Simulation summary

ilmenite-type SnMgO3 in #148 by r²SCAN+rVV10 → formation energy from the elements -2.38 eV/atom